Crystal, Functional, Remark, Result
amorphous Fe72B28, r²SCAN, a learned potential made the glass, volumetric mass density 7.183 g cm⁻³; average coordination number Z 12.0; average distance between bonded atoms 2.421 Å; E_form -0.0142 eV atom⁻¹
"glassy Pb–La–Te–O (18.2 at.% Pb, 12 at.% La, 11.2 at.% Te and 58.6 at.% O)", r²SCAN+rVV10, a learned potential made the glass, volumetric mass density 6.595 g cm⁻³; Young's modulus 33.1 GPa; average coordination number of the cations 4.83; average distance between bonded atoms 2.328 Å; E_form -1.97 eV atom⁻¹
amorphous Hf72Sr28 oxide, r²SCAN+rVV10, a learned potential made the glass, volumetric mass density 7.865 g cm⁻³; Young's modulus 105 GPa; average coordination number of the cations 6.41; average distance between bonded atoms 2.253 Å; E_form -3.63 eV atom⁻¹
"glassy Si–Mg–Al–Ca–O (19.5 at.% Si, 8.8 at.% Mg, 8 at.% Al, 1.9 at.% Ca and 61.8 at.% O)", r²SCAN+rVV10, a learned potential made the glass, volumetric mass density 2.757 g cm⁻³; Young's modulus 93.5 GPa; average coordination number of the cations 4.35; average distance between bonded atoms 1.821 Å; E_form -3.05 eV atom⁻¹